Computed values

r²SCAN+rVV10 run on Hf6CuSn2 [P-62m] finished: elastic shear modulus = 64 GPa, Young modulus = 164 GPa
r2SCAN run on tetragonal tungsten trioxide [P4/nmm] finished: elastic shear modulus = 97 GPa, Young modulus = 244 GPa
r2SCAN run on PaHfN2 [P4/mmm] finished: elastic shear modulus = 132 GPa, Young modulus = 338 GPa
r2SCAN run on Zr3Ru [P4/mmm] finished: elastic shear modulus = 59 GPa, Young modulus = 152 GPa
r2SCAN run on ZrGa3 [I4/mmm] finished: elastic shear modulus = 82 GPa, Young modulus = 198 GPa
r2SCAN run on ScTi3V4W4B8C4 [Amm2] finished: elastic shear modulus = 186 GPa, Young modulus = 460 GPa
r2SCAN run on Pt3In2Sn [P6/mmm] finished: elastic shear modulus = 47 GPa, Young modulus = 127 GPa
r2SCAN run on TaRe2Si [Fm-3m] finished: elastic shear modulus = 118 GPa, Young modulus = 314 GPa
r²SCAN+rVV10 run on InGaTeO6 [P42nm] finished: elastic shear modulus = 91 GPa, Young modulus = 238 GPa
r2SCAN run on W6RuC7 [P63/mmc] finished: elastic shear modulus = 284 GPa, Young modulus = 687 GPa
r2SCAN run on RbC9 [C2/m] finished: elastic shear modulus = 72 GPa, Young modulus = 176 GPa
r2SCAN run on ErTaIr6 [P4/mmm] finished: elastic shear modulus = 163 GPa, Young modulus = 410 GPa
r2SCAN run on antiperovskite Ca3SnO finished: elastic shear modulus = 52 GPa, Young modulus = 121 GPa
r2SCAN run on diplatinum silicide [P-62m] finished: elastic shear modulus = 32 GPa, Young modulus = 92 GPa
r2SCAN run on Sc3MgO [Pm-3m] finished: elastic shear modulus = 67.8 GPa, Young modulus = 163 GPa
r2SCAN run on Ti4Ga2N [P4/mmm] finished: elastic shear modulus = 84 GPa, Young modulus = 212 GPa
r2SCAN run on ordered In0.75Ga0.25N [I-42m] finished: elastic shear modulus = 66 GPa, Young modulus = 172 GPa
r2SCAN run on B31 nickel monosilicide finished: elastic shear modulus = 92 GPa, Young modulus = 236 GPa; vs lab value: NiSi (Pnma): Young's modulus 132 GPa (average for polycrystalline thin film)
r2SCAN run on Hf2InB [P63/mmc] finished: elastic shear modulus = 72 GPa, Young modulus = 177 GPa
r2SCAN run on ZrReSi [P-62m] finished: elastic shear modulus = 139 GPa, Young modulus = 345 GPa
r2SCAN run on DyNi2Si [R-3m] finished: elastic shear modulus = 48 GPa, Young modulus = 128 GPa
r2SCAN run on KLaO2 [R-3m] finished: elastic shear modulus = 39 GPa, Young modulus = 98 GPa
r²SCAN+rVV10 run on HgGa2O4 [Fd-3m] finished: elastic shear modulus = 49 GPa, Young modulus = 134 GPa
r2SCAN run on BiMg9In15Sn7N32 [Cm] finished: elastic shear modulus = 61 GPa, Young modulus = 158 GPa
r2SCAN run on silica [Pna21] finished: elastic shear modulus = 35 GPa, Young modulus = 64 GPa; vs lab value: SiO2 (amorphous): shear modulus 30 GPa (quartz fiber); SiO2 (amorphous, vitreous silica): Young's modulus 72 GPa
r2SCAN run on Fe6Si2H [Fm-3m] finished: elastic shear modulus = 77 GPa, Young modulus = 200 GPa
r2SCAN run on Tl2Ge2O7 [C2/m] finished: elastic shear modulus = 35 GPa, Young modulus = 96 GPa
r2SCAN run on MgTa4N3 [P63/mmc] finished: elastic shear modulus = 109 GPa, Young modulus = 287 GPa
r2SCAN run on tungsten carbide [I41md] finished: elastic shear modulus = 307 GPa, Young modulus = 736 GPa; vs lab value: WC (P-6m2): shear modulus 270 GPa (298 K); WC (hexagonal, P-6m2): Young's modulus 720 GPa
r2SCAN run on Be3Ga8GeSi2B2As16 [P-4] finished: elastic shear modulus = 58 GPa, Young modulus = 141 GPa
r2SCAN run on Zr2Te [P63/mmc] finished: elastic shear modulus = 55 GPa, Young modulus = 139 GPa
r2SCAN run on Hf5AlSn3 [P63/mcm] finished: elastic shear modulus = 75 GPa